DFT results

## monoclinic mercury zinc telluride (Hg2ZnTe3) in C2, no. 5, (100)-plane biaxial strain: +1%
PET-OMat-S (machine-learned potential) results
strain energy per atom: 0.415 meV/atom
⟨σ∥⟩ (tension positive): 0.211 GPa

## CdI2-type tin(IV) selenide, under +4.5% shear between [11-20] and [1-100]
PBE+D3(BJ) results
strain energy per atom: 6.082 meV/atom
shear stress component: 1.701 GPa

## orthorhombic SnAl2 intermetallic in Immm, no. 71, under biaxial strain of +1.6% in the (010) plane, other dimensions fixed
PET-OMAD-S (machine-learned potential) results
strain energy per atom: 4.074 meV/atom
⟨σ∥⟩ (tension positive): 1.952 GPa

## monoclinic GeSiN2O in Cc, no. 9, uniaxial [010] strain of -1%
PBEsol results
strain energy per atom: 0.801 meV/atom
uniaxial stress σ (positive in tension): -1.725 GPa